When orthorhombic Ba2CuCoN2 (space group No. 69) is calculated with r2SCAN meta-GGA, the magnetic moment is 0.00 μB per atom.
We ran r2SCAN meta-GGA on the rhombohedral Ti2MoFe6(10-17) surface (space group No. 166) and found that its surface energy is 2.65 J/m².
We ran r2SCAN meta-GGA on DyMn8Si (space group Cmcm) and found that its bulk modulus is 74 GPa.
We ran r2SCAN meta-GGA on the (10-1) surface of Be4SiN4 (space group P2/m) and found that its ionization energy is 4.31 eV.
When NbMnBe2 (space group R-3m) is calculated with r2SCAN meta-GGA, the bulk modulus is 136 GPa.
We ran r2SCAN meta-GGA on cubic ZrNF (space group No. 216) and found that its magnetic moment is 0.00 μB per atom.
We ran r2SCAN meta-GGA on Cu2NiIn (space group R3m) (no spin) and found that its volume is 13.6 Å³ per atom.
When trigonal Al4GeC2 (space group No. 164) is calculated with r2SCAN meta-GGA, the volume is 15.2 Å³ per atom.